{"formula": "TbSmN2", "sg": "R-3m", "xc": "r2SCAN meta-GGA", "mean atomic volume [A^3/atom]": 16}
{"formula": "C9H10ClNO3S", "sg": "P-1", "xc": "r2SCAN+rVV10", "mean atomic volume [A^3/atom]": 10}
{"formula": "In2Pt2Sc", "sg": "Pmmn", "xc": "r2SCAN meta-GGA", "mean atomic volume [A^3/atom]": 20}
{"formula": "Pd2Rh3Nb3", "sg": "Immm", "xc": "r2SCAN meta-GGA", "mean atomic volume [A^3/atom]": 15}
{"formula": "PtNi8B2", "sg": "C2/m", "xc": "r2SCAN meta-GGA", "mean atomic volume [A^3/atom]": 10}
{"formula": "Eu2CeB2N4", "sg": "Immm", "xc": "r2SCAN meta-GGA", "mean atomic volume [A^3/atom]": 13}
{"formula": "Tl2GaF5", "sg": "Cmcm", "xc": "r2SCAN meta-GGA", "mean atomic volume [A^3/atom]": 19}
{"formula": "MnCe2Tl2Se6", "sg": "C2/m", "xc": "r2SCAN+rVV10", "mean atomic volume [A^3/atom]": 30}
{"formula": "CuAg3Na3F8", "sg": "C2/m", "xc": "r2SCAN meta-GGA", "mean atomic volume [A^3/atom]": 14}
{"formula": "Y2ScP2", "sg": "P4/mbm", "xc": "r2SCAN meta-GGA", "mean atomic volume [A^3/atom]": 21}
{"formula": "AgYEuTe3", "sg": "Cmcm", "xc": "r2SCAN+rVV10", "mean atomic volume [A^3/atom]": 30}
{"formula": "Al2Cu2NbTa", "sg": "Amm2", "xc": "r2SCAN meta-GGA", "mean atomic volume [A^3/atom]": 14}